First-principles data

Task: estimate the DFT-HSE06 result for Ba2AlBiO6 (space group No. 225).
Answer: computed band gap Eg 1.38 eV